crystal  symmetry  functional  remark  energy relative to the C2/c structure [meV/atom]
M'-LuTaO4  P2/c  LDA  -  -3.18
CsGaTe2  No. 84  HSE06  doubtful: it includes the strain energy of another functional's geometry  25.04
strontium peroxide (SrO2)  No. 71  LDA  -  21.84
Mg2N3Ta  No. 36  HSE06  doubtful: it includes the strain energy of another functional's geometry  53.54